DFT results

Q: What does r2SCAN meta-GGA give for V5Fe4Zn [P4/mmm]?
A: The distance between the nearest vanadium and iron atoms is 2.49 Å and the distance between the nearest vanadium and zinc atoms is 2.67 Å.

Q: What does r2SCAN meta-GGA give for sodium europium fluoride (Na3EuF6) [R-3]?
A: The EFG tensor eigenvalue V_zz for F is 1.77 ×10²¹ V/m² and the electric field gradient asymmetry η at the fluorine nucleus is 0.34.